Simulation summary

With rigid-ion Morse (force field), we obtain for strontium calcium cobalt oxide (SrCaCo$_2$O$_4$) (space group P4/mmm, #123) (1 + 1 superlattice) (remark: doubtful: it relaxed to a cell whose proportions differ from the given one's by over 8%) a bulk modulus of 100 GPa.